Calculations on Rb2NiCl5 [I4mm] with HISS yield a compression modulus of 12 GPa.
With r2SCAN+D3(BJ), we obtain for Ca6SO2Br6 [P-31m] (on the lattice of Ca6SO2Cl6) a compression modulus of 56 GPa.
With PET-OMat-S+D3(BJ) (machine-learned potential), we obtain for Hf2SnS5Se [P3m1] a compression modulus of 41 GPa.
Calculations on In2B2As3P [Fmm2, #42] with PET-OMat-S (machine-learned potential) yield a compression modulus of 78 GPa.
Calculations on NbRh2 [Fd-3m, #227] with HSE yield a compression modulus of 266 GPa.
Calculations on Zr3Ru2Pt [P4/mmm] with MACE-MPA-0 (machine-learned potential) yield a compression modulus of 176 GPa.
With GGA-PBEsol, we obtain for Mg2AgAlSe4 [I-42m, #121] a compression modulus of 54 GPa.
Calculations on LaFe2CoC [P4/mmm, #123] with SevenNet-l3i5 (machine-learned potential) yield a compression modulus of 196 GPa.
With PET-MAD-S 1.6 (machine-learned potential), we obtain for ZnIn2SnN4 [Pm, #6] (on the lattice of ZnGa2SnN4) a compression modulus of 273 GPa.
With GGA-PBEsol, we obtain for CuAl8 [I4/mmm, #139] a compression modulus of 91 GPa.
With PET-OMat-S+D3(BJ) (machine-learned potential), we obtain for AlS2 [P-1, #2] (on the lattice of GaS2) (remark: doubtful: it relaxed to a cell whose proportions differ from the given one's by over 8%) a compression modulus of 21 GPa.
Calculations on SrPdFeAl5 [Imm2, #44] with GGA-PBEsol yield a compression modulus of 75 GPa.
With rVV10, we obtain for Zr2MnFeIr2Al2 [P-4m2, #115] a compression modulus of 183 GPa.
With GGA-PBEsol, we obtain for BaCaAsH [P63mc, #186] (on the lattice of BaCaPH) a compression modulus of 41 GPa.
With BEEF-vdW, we obtain for IrCu2Al4 [Cmmm] a compression modulus of 132 GPa.
Calculations on YIn2Hf3C5N [P1, #1] with PET-OMAD-S (machine-learned potential) yield a compression modulus of 165 GPa.
With GGA-PBEsol, we obtain for TaMoIrRh [Pmmm] a compression modulus of 298 GPa.
With r²SCAN, we obtain for W2IrPtNi2 [P4mm, #99] a compression modulus of 281 GPa.
With r²SCAN, we obtain for YGe3 [Cmcm, #63] (at 2 GPa) a compression modulus of 89 GPa.
Calculations on NbMoMgC [P-3m1, #164] with PET-OMAD-S (machine-learned potential) yield a compression modulus of 124 GPa.
With r²SCAN, we obtain for Hf2Ti2N [Cmmm, #65] a compression modulus of 152 GPa.
Calculations on TaPt6Pb [Cmmm, #65] (Cmmm order) with PET-OMat-S (machine-learned potential) yield a compression modulus of 195 GPa.
With r2SCAN+D3(BJ), we obtain for PAt3 [R-3] a compression modulus of 9 GPa.
With PET-OMat-S (machine-learned potential), we obtain for Mo2Pd2GeSi [Pmc21, #26] a compression modulus of 192 GPa.
Calculations on Si3CS8 [C2, #5] with SevenNet-0+D3(BJ) (machine-learned potential) yield a compression modulus of 21 GPa.
With PET-OMat-S (machine-learned potential), we obtain for FeCo2Ga3 [P4/mmm, #123] a compression modulus of 174 GPa.
With GGA-PBEsol, we obtain for SrSnHf2O6 [R3] a compression modulus of 81 GPa.
With GGA-PBEsol, we obtain for RhCo2Ni [Pmm2, #25] a compression modulus of 239 GPa.
Calculations on NbRuFeIn [F-43m, #216] with HSE yield a compression modulus of 219 GPa.
Calculations on Ir2Rh4Al3Sn3 [Pmmm, #47] with PET-OMat-S (machine-learned potential) yield a compression modulus of 170 GPa.
Calculations on MnFe2Si3 [Cmmm, #65] (on the lattice of MnFe2Ge3) with r²SCAN yield a compression modulus of 80 GPa.
Calculations on AgCu4CoSn2 [Pmm2, #25] with PET-OMat-S (machine-learned potential) yield a compression modulus of 105 GPa.